DFT results

ZrTa5C6 [C2/m], neutral C vacancy by DFT-r2SCAN → energy to create a vacancy of the most electronegative constituent 0.65 eV, vacancy-induced change in total magnetic moment 0.00 Bohr magnetons
CrB-type YGe [Cmcm, No. 63], neutral missing Ge atom by DFT-r2SCAN → energy to create a vacancy of the most electronegative constituent 2.53 eV, vacancy-induced change in total magnetic moment 0.00 Bohr magnetons